Crystal; System; Method; Remark; Result
YF3 surface with (010) orientation; ligand transfer F* + Al(CH3)3 → CH3* + AlF(CH3)2, which hands CH3 to a top Y atom (originally bonded to 8 F), 1.66 nm² surface cell; r²SCAN+rVV10; -; "ΔZPE_ads (before reaction) 0.06 eV; difference in zero-point vibrational energy between the separated products and the separated reactants 0.00 eV"
a-InGaZnO4; "O atom (neighbours Ga at 1.89 Å (which has 4 O), Ga at 1.92 Å (4 O), In at 2.20 Å (5 O), Zn at 2.20 Å (5 O); 2.54 Å from the defect) at an O vacancy (charge +2; the missing O was bonded to 3 In and 1 Ga; nearest metals Ga at 2.2 Å, In at 2.2 Å, In at 2.3 Å, In at 2.6 Å and Ga at 3.4 Å), spectral broadening 1 eV, measured ZnO peak used as the energy calibration standard"; r²SCAN with half a core hole; "such values missed their lab check; a learned potential made the glass"; "O K-edge absorption threshold (taken at a cross-section of 0.25 Mb) 532.30 eV; O K-edge XAS intensity-weighted average energy (IWAE, 528–548 eV) 539.06 eV; location of the 1st of 3 maxima in the O K-edge absorption cross-section 534.8 eV; O K-edge absorption peak energy (2nd of 3 peaks) 536.5 eV; O K-edge photoabsorption peak location (no. 3 of 3) 544.8 eV"